Computed values

Q: What does PET-OMAD-S (machine-learned potential) give for orthorhombic SrLa7 (Immm, orthorhombic) (remark: doubtful: it relaxed to a cell whose proportions differ from the given one's by over 8%)?
A: The formation enthalpy is 0.03 eV per atom.

Q: What does optB88-vdW give for Zn substituting for Cu in CuInSSe (I212121) (1 in 8) (remark: doubtful: it includes the strain energy of another functional's geometry)?
A: The ΔE_sub is -0.17 eV.

Q: What does rVV10 give for the (111) surface of cubic NpH2 (neptunium dihydride) (Fm-3m, cubic) (5.9 Å thick film) (remark: not the ground state)?
A: The net magnetization is 1.39 μB/atom.

Task: estimate the WC result for orthorhombic Y2SSe2(010) surface (Immm, orthorhombic) (8.4 Å thick film) (remark: doubtful: it includes the strain energy of another functional's geometry).
Answer: surface energy per unit area 0.47 J m⁻²

Task: estimate the DFT-LDA result for the Sb(Te) defect (site 3 of 4) in orthorhombic TiMo3Te8 (Pmm2, orthorhombic) (1/16 substitution).
Answer: DOS near E_F (about ±0.4 eV) 0.493 states/eV per atom

Q: What does HLE16 give for the neutral Al(Sb) defect (next to 3 Al and 1 In) in monoclinic In3Al4As5Sb2 (Cm, monoclinic) (supercell of 42 atoms)?
A: The theoretical energy separation between the highest filled and lowest empty states is 0.000 eV.

Task: estimate the HSE06+SOC result for rhombohedral Rb4MnBr6 (R-3c, rhombohedral).
Answer: theoretical widest band gap in the vicinity of the Fermi level 4.445 eV, theoretical energy separation between the highest filled and lowest empty states 4.445 eV, largest local magnetic moment (spin contribution) 4.577 μ_B and largest orbital moment magnitude on any atom 0.004 μ_B

Task: estimate the GGA-PBEsol result for monoclinic K2BeO2(010) surface (P2_1/c, monoclinic) (8.6 Å thick film).
Answer: electron affinity χ 1.43 eV

Q: What does PBEsol+SOC give for inverse Heusler Fe2CoSi?
A: The DOS near E_F (about ±0.2 eV) is 0.423 states/eV per atom, the largest local magnetic moment (spin contribution) is 2.604 μ_B and the largest orbital moment magnitude on any atom is 0.048 μ_B.

Task: estimate the GGA-PBEsol result for the Ni(Li) defect in CsCl-type LiPb (12.5% Ni doping) (remark: doubtful).
Answer: DOS near E_F (about ±0.4 eV) 0.434 states/eV per atom

Q: What does GGA-PBEsol give for a neutral Hf-on-Al antisite (site 1 of 2) in Hf2Zr2Al3 (Cmmm) (28-atom cell, from the pure elements)?
A: The defect formation enthalpy ΔH_f is 2.08 eV.

Q: What does r²SCAN give for PdPt9Al6 (Cm) (middle pair)?
A: The lattice parameter a is 10.83 Å, the unit-cell parameter b is 7.968 Å, the cell length c is 10.75 Å and the shortest Pd–Pd distance is 3.330 Å.